Computed values

Task: estimate the G0W0@ωB97X-D3(BJ)//ωB97X-D3(BJ) result for gaseous Zr(OiPr)3 (name: triisopropoxozirconium) (remark: not checked against measurements).
Answer: ionization energy of occupied level 7, counted from the highest, degenerate levels grouped 13.7 eV, ionization energy of occupied level 8, counted from the highest, degenerate levels grouped 14.7 eV, ionization energy of occupied level 9, counted from the highest, degenerate levels grouped 15.3 eV, ionization energy of occupied level 10, counted from the highest, degenerate levels grouped 16.1 eV, ionization energy of occupied level 11, counted from the highest, degenerate levels grouped 19.0 eV and ionization energy of occupied level 12, counted from the highest, degenerate levels grouped 19.2 eV